With r²SCAN+DMFT at 600 K with a fixed double counting, paramagnetic, we obtain for Th4Mn2Ni8Be3Si3As4N4 in I4/mmm (double counting: fixed, kelvin: 600) a paramagnet's gap by DMFT of 0.0 eV, a paramagnet's largest lasting local moment along one axis by DMFT of 3.60 μB and a largest instantaneous local moment along one axis by DMFT of 3.77 μB.
With r²SCAN+DMFT at 600 K with a fixed double counting, paramagnetic, we obtain for orthorhombic MnMoC in Fdd2, #43 (double counting: fixed, bands: r2scan, kelvin: 600) a paramagnet's gap by DMFT of 0.0 eV, a paramagnet's largest lasting local moment along one axis by DMFT of 1.80 μB and a largest instantaneous local moment along one axis by DMFT of 2.62 μB.
With r²SCAN+DMFT at 600 K with a fixed double counting, paramagnetic, we obtain for Mo15S19 in P63/m a paramagnet's gap by DMFT of 0.0 eV, a mass enhancement by DMFT of 1.10, an electronic heat capacity coefficient γ by DMFT, per formula unit of 42.2 mJ/(mol K²), a largest instantaneous local moment along one axis by DMFT of 1.73 μB and a paramagnet's largest lasting local moment along one axis by DMFT of 0.13 μB.
With PBEsol+DMFT at 600 K with a fixed double counting, paramagnetic, we obtain for tetragonal InPdCoSc in P4/nmm, #129 (double counting: fixed, bands: pbesol, kelvin: 600) a paramagnet's gap by DMFT of 0.0 eV, a mass enhancement by DMFT of 1.95, an electronic heat capacity coefficient γ by DMFT, per formula unit of 21.0 mJ/(mol K²), a paramagnet's largest lasting local moment along one axis by DMFT of 0.61 μB and a largest instantaneous local moment along one axis by DMFT of 1.51 μB.
Calculations on tetragonal SnMn4 in I4/m, #87 (double counting: fixed, bands: pbesol, kelvin: 600) with PBEsol+DMFT at 600 K with a fixed double counting, paramagnetic yield a paramagnet's gap by DMFT of 0.0 eV, a paramagnet's largest lasting local moment along one axis by DMFT of 3.46 μB and a largest instantaneous local moment along one axis by DMFT of 3.63 μB.
With r²SCAN+DMFT at 600 K with a fixed double counting, paramagnetic, we obtain for cubic Pt6VHf in Fm-3m, #225 (double counting: fixed, bands: r2scan, kelvin: 600) a paramagnet's gap by DMFT of 0.0 eV, a paramagnet's largest lasting local moment along one axis by DMFT of 1.28 μB and a largest instantaneous local moment along one axis by DMFT of 2.16 μB.
With r²SCAN+DMFT at 600 K with a fixed double counting, paramagnetic, we obtain for monoclinic Co6LaSi6 in C2/m, #12 (double counting: fixed, bands: r2scan, kelvin: 600) a paramagnet's gap by DMFT of 0.0 eV and a mass enhancement by DMFT of 1.30.
With r²SCAN+DMFT at 600 K with a fixed double counting, paramagnetic, we obtain for orthorhombic Ni2FeGe2As in Pnma, #62 (double counting: fixed, bands: r2scan, kelvin: 600) a paramagnet's gap by DMFT of 0.0 eV, a paramagnet's largest lasting local moment along one axis by DMFT of 0.53 μB and a largest instantaneous local moment along one axis by DMFT of 1.74 μB.
With PBEsol+DMFT at 600 K with a fixed double counting, paramagnetic, we obtain for orthorhombic Pd18Co2La3Si6 in Immm, #71 (double counting: fixed, bands: pbesol, kelvin: 600) a paramagnet's gap by DMFT of 0.0 eV, a mass enhancement by DMFT of 2.00, an electronic heat capacity coefficient γ by DMFT, per formula unit of 95.9 mJ/(mol K²), a paramagnet's largest lasting local moment along one axis by DMFT of 1.09 μB and a largest instantaneous local moment along one axis by DMFT of 1.64 μB.
With r²SCAN+DMFT at 600 K with a fixed double counting, paramagnetic, we obtain for Co4(CN2)N3 in P-4m2 (double counting: fixed, bands: r2scan, kelvin: 600) a paramagnet's gap by DMFT of 0.0 eV, a paramagnet's largest lasting local moment along one axis by DMFT of 1.05 μB and a largest instantaneous local moment along one axis by DMFT of 1.81 μB.
With PBEsol+DMFT at 600 K with a fixed double counting, paramagnetic, we obtain for orthorhombic SnFe9 in Cmmm, #65 (double counting: fixed, bands: pbesol, kelvin: 600) a paramagnet's gap by DMFT of 0.0 eV, a paramagnet's largest lasting local moment along one axis by DMFT of 2.37 μB and a largest instantaneous local moment along one axis by DMFT of 2.62 μB.
Calculations on TiFe2 in P63/mmc with PBEsol+DMFT at 600 K with a fixed double counting, paramagnetic yield a paramagnet's gap by DMFT of 0.0 eV, a mass enhancement by DMFT of 1.90, an electronic heat capacity coefficient γ by DMFT, per formula unit of 23.7 mJ/(mol K²), a largest instantaneous local moment along one axis by DMFT of 1.99 μB and a paramagnet's largest lasting local moment along one axis by DMFT of 0.83 μB.
With r²SCAN+DMFT at 600 K with a fixed double counting, paramagnetic, we obtain for rhombohedral AlAgCo6 in R-3m, #166 (double counting: fixed, bands: r2scan, kelvin: 600) a paramagnet's gap by DMFT of 0.0 eV, a paramagnet's largest lasting local moment along one axis by DMFT of 1.02 μB and a largest instantaneous local moment along one axis by DMFT of 1.64 μB.
With r²SCAN+DMFT at 600 K with a fixed double counting, paramagnetic, we obtain for hexagonal Mo3VMgN6 in P6_322, #182 (double counting: fixed, bands: r2scan, kelvin: 600) a paramagnet's gap by DMFT of 0.0 eV, a paramagnet's largest lasting local moment along one axis by DMFT of 1.00 μB and a largest instantaneous local moment along one axis by DMFT of 1.78 μB.
Calculations on monoclinic Pd5CoSi2 in P2_1/m, #11 (double counting: fixed, bands: r2scan, kelvin: 600) with r²SCAN+DMFT at 600 K with a fixed double counting, paramagnetic yield a paramagnet's gap by DMFT of 0.0 eV, a paramagnet's largest lasting local moment along one axis by DMFT of 0.87 μB and a largest instantaneous local moment along one axis by DMFT of 1.54 μB.
Calculations on orthorhombic Cu9GeV3Se12 in Cmm2, #35 (double counting: fixed, bands: pbesol, kelvin: 600) with PBEsol+DMFT at 600 K with a fixed double counting, paramagnetic yield a paramagnet's gap by DMFT of 0.0 eV, a mass enhancement by DMFT of 2.01, an electronic heat capacity coefficient γ by DMFT, per formula unit of 77.3 mJ/(mol K²), a paramagnet's largest lasting local moment along one axis by DMFT of 1.47 μB and a largest instantaneous local moment along one axis by DMFT of 2.21 μB.
With PBEsol+DMFT at 600 K with a fixed double counting, paramagnetic, we obtain for cubic Mn23Si6 in Fm-3m, #225 (double counting: fixed, bands: pbesol, kelvin: 600) a paramagnet's gap by DMFT of 0.0 eV, a paramagnet's largest lasting local moment along one axis by DMFT of 2.87 μB and a largest instantaneous local moment along one axis by DMFT of 3.19 μB.
With r²SCAN+DMFT at 600 K with a fixed double counting, paramagnetic, we obtain for tetragonal AgCu2Pd3Ni2 in P-4m2, #115 (double counting: fixed, bands: r2scan, kelvin: 600) a paramagnet's gap by DMFT of 0.0 eV, a paramagnet's largest lasting local moment along one axis by DMFT of 0.57 μB and a largest instantaneous local moment along one axis by DMFT of 1.02 μB.
With r²SCAN+DMFT at 600 K, paramagnetic, we obtain for monoclinic Ru2O5 in C2/c, #15 (double counting: following, bands: r2scan, kelvin: 600) a paramagnet's gap by DMFT of 0.0 eV, a mass enhancement by DMFT of 1.28, an electronic heat capacity coefficient γ by DMFT, per formula unit of 10.3 mJ/(mol K²), a paramagnet's largest lasting local moment along one axis by DMFT of 0.30 μB and a largest instantaneous local moment along one axis by DMFT of 1.68 μB.
With r²SCAN+DMFT at 600 K with a fixed double counting, paramagnetic, we obtain for tetragonal FeThY2C3 in P4/mmm, #123 (double counting: fixed, bands: r2scan, kelvin: 600) a paramagnet's gap by DMFT of 0.0 eV, a paramagnet's largest lasting local moment along one axis by DMFT of 2.03 μB and a largest instantaneous local moment along one axis by DMFT of 2.37 μB.
With r²SCAN+DMFT at 600 K with a fixed double counting, paramagnetic, we obtain for cubic AlNi3H in Pm-3m, #221 (double counting: fixed, bands: r2scan, kelvin: 600) a paramagnet's gap by DMFT of 0.0 eV, a mass enhancement by DMFT of 1.23, an electronic heat capacity coefficient γ by DMFT, per formula unit of 1.6 mJ/(mol K²), a paramagnet's largest lasting local moment along one axis by DMFT of 0.02 μB and a largest instantaneous local moment along one axis by DMFT of 0.94 μB.
With r²SCAN+DMFT at 600 K with a fixed double counting, paramagnetic, we obtain for Fe7Co8Sb in Pm-3m (double counting: fixed, bands: r2scan, kelvin: 600) a paramagnet's gap by DMFT of 0.0 eV, a paramagnet's largest lasting local moment along one axis by DMFT of 2.49 μB and a largest instantaneous local moment along one axis by DMFT of 2.72 μB.
With r²SCAN+DMFT at 600 K with a fixed double counting, paramagnetic, we obtain for rhombohedral MnMo2VB8 in R3m, #160 (double counting: fixed, bands: r2scan, kelvin: 600) a paramagnet's gap by DMFT of 0.0 eV, a paramagnet's largest lasting local moment along one axis by DMFT of 1.42 μB and a largest instantaneous local moment along one axis by DMFT of 2.26 μB.
Calculations on tetragonal Zn2Ni4VTiSb4 in P-42m, #111 (j: 0.45, double counting: fixed, bands: pbesol, kelvin: 600) with PBEsol+DMFT at 600 K with J = 0.45 eV and a fixed double counting, paramagnetic yield a paramagnet's gap by DMFT of 0.0 eV, a mass enhancement by DMFT of 1.50, an electronic heat capacity coefficient γ by DMFT, per formula unit of 36.4 mJ/(mol K²), a paramagnet's largest lasting local moment along one axis by DMFT of 0.90 μB and a largest instantaneous local moment along one axis by DMFT of 2.00 μB.